{"formula": "Y3ScPt4Ag4", "sg": "Cm", "xc": "r²SCAN+SOC", "density of states within about 0.4 eV of the Fermi level [states/eV per atom]": 0.448}
{"formula": "Hf3TiTa4Si4", "sg": "Amm2", "case": "-3% [010] uniaxial strain, lateral dimensions fixed", "xc": "DFT-HSE06", "density of states within about 0.4 eV of the Fermi level [states/eV per atom]": 0.345}
{"formula": "MnRh2WO8", "sg": "Cmmm", "case": "ε_biax = -1.2% in the (100) plane", "xc": "DFT-PBEsol", "density of states within about 0.4 eV of the Fermi level [states/eV per atom]": 0.429, "spin polarisation near the Fermi level [%]": 13.20, "largest spin moment on one atom [μB]": 2.232, "energy relative to the unstrained cell [meV/atom]": 6.085, "mean in-plane stress, positive in tension [GPa]": -7.434}
{"formula": "Ti2W10Al3Cu", "sg": "Fmm2", "xc": "DFT-HSE06", "density of states within about 0.4 eV of the Fermi level [states/eV per atom]": 0.586}
{"formula": "Mn2Ga2S5", "sg": "P-3m1", "case": "spin-polarized, FM", "xc": "r²SCAN-L", "density of states within about 0.4 eV of the Fermi level [states/eV per atom]": 0.125, "spin polarisation near the Fermi level [%]": 30.18, "largest spin moment on one atom [μB]": 4.399}
{"formula": "TaMo3Ru10Co2", "sg": "I4/mmm", "case": "at 7.5 GPa", "xc": "DFT-PBEsol", "density of states within about 0.4 eV of the Fermi level [states/eV per atom]": 0.952}
{"formula": "Ni9AuPb2", "sg": "P4/mmm", "xc": "DFT-PBEsol", "density of states within about 0.4 eV of the Fermi level [states/eV per atom]": 1.293, "spin polarisation near the Fermi level [%]": -24.30, "largest spin moment on one atom [μB]": 0.411}
{"formula": "In5Al3N4Sb4", "sg": "R3m", "xc": "HSE03", "density of states within about 0.4 eV of the Fermi level [states/eV per atom]": 0.281}